DFT results

compound  space group  method  remark  B/G ratio  longitudinal speed of sound [km/s]  speed of sound (transverse waves) [km/s]  Debye-averaged speed of sound [km/s]  Debye temperature θ$_{D}$ [K]  κ$_{ph}$,min [W/m·K]
Sc2Fe3Ge  P63/mmc  DFT-r2SCAN  metallic, and in good metals electrons carry most of the heat  1.44  6.17  3.71  4.10  495  1.2
Sc$_{6}$MgZn$_{5}$  Immm  DFT-r2SCAN  metallic, and in good metals electrons carry most of the heat  1.62  5.53  3.22  3.57  398  0.93
AgCu2MnSe4  I-42m  DFT-r2SCAN  metallic, and in good metals electrons carry most of the heat  5.58  3.66  1.39  1.58  167  0.45
Nb2WSe2S4  Cm  r²SCAN+rVV10  metallic, and in good metals electrons carry most of the heat  1.71  3.93  2.25  2.50  274  0.64